Computed values

Boltzmann equation in r²SCAN, with Pd's mass set to 195.1 gives PtPdS$_{2}$ (#47) (temperature: 300, mass of: Pd, mass: 195.1) a Tr(κ$_{ph}$)/3 at T = 300 K from the phonon Boltzmann equation at the r2SCAN level, with one atomic species assigned a different mass of 46.76 W/m·K, a maximum directional κ$_{L}$ at 300 K from the r2SCAN phonon Boltzmann transport equation with one element's mass modified of 58.55 W/m·K, a lattice thermal conductivity along the least conductive direction at 300 K (BTE, r2SCAN, one element's atomic mass modified) of 40.46 W/m·K, a r2SCAN-BTE phonon thermal conductivity anisotropy factor (highest/lowest direction) at 300 K after changing the atomic mass of one element of 1.45, a κ$_{lat}$ (avg., isotopically pure, 300 K, r2SCAN-BTE, mass of one element modified) of 52.67 W/m·K and a mean phonon Γ/ω at 300 K (r2SCAN BTE, atomic mass of one species altered) of 0.28 %. Boltzmann equation in r²SCAN, with Pb's mass set to 137.3 gives La$_{4}$PbSi$_{3}$O$_{13}$ (#173) (temperature: 300, mass of: Pb, mass: 137.3) a Tr(κ$_{ph}$)/3 at T = 300 K from the phonon Boltzmann equation at the r2SCAN level, with one atomic species assigned a different mass of 1.22 W/m·K, a maximum directional κ$_{L}$ at 300 K from the r2SCAN phonon Boltzmann transport equation with one element's mass modified of 1.37 W/m·K, a lattice thermal conductivity along the least conductive direction at 300 K (BTE, r2SCAN, one element's atomic mass modified) of 1.14 W/m·K, a r2SCAN-BTE phonon thermal conductivity anisotropy factor (highest/lowest direction) at 300 K after changing the atomic mass of one element of 1.20, a κ$_{lat}$ (avg., isotopically pure, 300 K, r2SCAN-BTE, mass of one element modified) of 1.23 W/m·K and a mean phonon Γ/ω at 300 K (r2SCAN BTE, atomic mass of one species altered) of 4.98 %. Boltzmann equation in r²SCAN, with Pb's mass set to 20 predicts that PbMo6O12 (R-3) (temperature: 300, mass of: Pb, mass: 20.0) has a Tr(κ$_{ph}$)/3 at T = 300 K from the phonon Boltzmann equation at the r2SCAN level, with one atomic species assigned a different mass of 4.41 W/m·K, a maximum directional κ$_{L}$ at 300 K from the r2SCAN phonon Boltzmann transport equation with one element's mass modified of 4.62 W/m·K, a lattice thermal conductivity along the least conductive direction at 300 K (BTE, r2SCAN, one element's atomic mass modified) of 4.30 W/m·K, a r2SCAN-BTE phonon thermal conductivity anisotropy factor (highest/lowest direction) at 300 K after changing the atomic mass of one element of 1.07, a κ$_{lat}$ (avg., isotopically pure, 300 K, r2SCAN-BTE, mass of one element modified) of 4.44 W/m·K and a mean phonon Γ/ω at 300 K (r2SCAN BTE, atomic mass of one species altered) of 2.76 %. Boltzmann equation in r²SCAN, with Zn's mass set to 24.3 gives ZnMg$_{2}$O$_{3}$ (#164) (temperature: 300, mass of: Zn, mass: 24.3) a Tr(κ$_{ph}$)/3 at T = 300 K from the phonon Boltzmann equation at the r2SCAN level, with one atomic species assigned a different mass of 23.87 W/m·K, a maximum directional κ$_{L}$ at 300 K from the r2SCAN phonon Boltzmann transport equation with one element's mass modified of 25.34 W/m·K, a lattice thermal conductivity along the least conductive direction at 300 K (BTE, r2SCAN, one element's atomic mass modified) of 20.92 W/m·K, a r2SCAN-BTE phonon thermal conductivity anisotropy factor (highest/lowest direction) at 300 K after changing the atomic mass of one element of 1.21, a κ$_{lat}$ (avg., isotopically pure, 300 K, r2SCAN-BTE, mass of one element modified) of 25.22 W/m·K and a mean phonon Γ/ω at 300 K (r2SCAN BTE, atomic mass of one species altered) of 1.33 %. Boltzmann equation in r²SCAN+rVV10, with Bi's mass set to 121.8 gives KNaGa2Bi2Sb6 (Pmn21) (temperature: 300, mass of: Bi, mass: 121.8) a Tr(κ$_{ph}$)/3 at T = 300 K from the phonon Boltzmann equation at the r2SCAN level, with one atomic species assigned a different mass of 0.90 W/m·K, a maximum directional κ$_{L}$ at 300 K from the r2SCAN phonon Boltzmann transport equation with one element's mass modified of 1.78 W/m·K, a lattice thermal conductivity along the least conductive direction at 300 K (BTE, r2SCAN, one element's atomic mass modified) of 0.44 W/m·K, a r2SCAN-BTE phonon thermal conductivity anisotropy factor (highest/lowest direction) at 300 K after changing the atomic mass of one element of 4.07, a κ$_{lat}$ (avg., isotopically pure, 300 K, r2SCAN-BTE, mass of one element modified) of 0.91 W/m·K and a mean phonon Γ/ω at 300 K (r2SCAN BTE, atomic mass of one species altered) of 2.78 %. Boltzmann equation in r²SCAN, with Rh's mass set to 52 predicts that ScRhB$_{2}$O$_{6}$ (#148) (temperature: 300, mass of: Rh, mass: 52.0) has a Tr(κ$_{ph}$)/3 at T = 300 K from the phonon Boltzmann equation at the r2SCAN level, with one atomic species assigned a different mass of 28.08 W/m·K, a maximum directional κ$_{L}$ at 300 K from the r2SCAN phonon Boltzmann transport equation with one element's mass modified of 30.53 W/m·K, a lattice thermal conductivity along the least conductive direction at 300 K (BTE, r2SCAN, one element's atomic mass modified) of 23.17 W/m·K, a r2SCAN-BTE phonon thermal conductivity anisotropy factor (highest/lowest direction) at 300 K after changing the atomic mass of one element of 1.32, a κ$_{lat}$ (avg., isotopically pure, 300 K, r2SCAN-BTE, mass of one element modified) of 28.30 W/m·K and a mean phonon Γ/ω at 300 K (r2SCAN BTE, atomic mass of one species altered) of 0.69 %. Boltzmann equation in r²SCAN+rVV10, with S's mass set to 79 gives AuS (#12) (temperature: 300, mass of: S, mass: 79.0) a Tr(κ$_{ph}$)/3 at T = 300 K from the phonon Boltzmann equation at the r2SCAN level, with one atomic species assigned a different mass of 10.95 W/m·K, a maximum directional κ$_{L}$ at 300 K from the r2SCAN phonon Boltzmann transport equation with one element's mass modified of 22.36 W/m·K, a lattice thermal conductivity along the least conductive direction at 300 K (BTE, r2SCAN, one element's atomic mass modified) of 1.82 W/m·K, a r2SCAN-BTE phonon thermal conductivity anisotropy factor (highest/lowest direction) at 300 K after changing the atomic mass of one element of 12.28, a κ$_{lat}$ (avg., isotopically pure, 300 K, r2SCAN-BTE, mass of one element modified) of 11.01 W/m·K and a mean phonon Γ/ω at 300 K (r2SCAN BTE, atomic mass of one species altered) of 0.55 %. Boltzmann equation in r²SCAN, with S's mass set to 79 gives CeTa3S6 (P6322) (temperature: 300, mass of: S, mass: 79.0) (remark: without scattering by spins) a Tr(κ$_{ph}$)/3 at T = 300 K from the phonon Boltzmann equation at the r2SCAN level, with one atomic species assigned a different mass of 6.85 W/m·K, a maximum directional κ$_{L}$ at 300 K from the r2SCAN phonon Boltzmann transport equation with one element's mass modified of 8.71 W/m·K, a lattice thermal conductivity along the least conductive direction at 300 K (BTE, r2SCAN, one element's atomic mass modified) of 3.13 W/m·K, a r2SCAN-BTE phonon thermal conductivity anisotropy factor (highest/lowest direction) at 300 K after changing the atomic mass of one element of 2.79, a κ$_{lat}$ (avg., isotopically pure, 300 K, r2SCAN-BTE, mass of one element modified) of 6.93 W/m·K and a lattice thermal conductivity along the a axis at 300 K from the Boltzmann transport equation in r2SCAN with the atomic mass of one element changed of 8.71 W/m·K.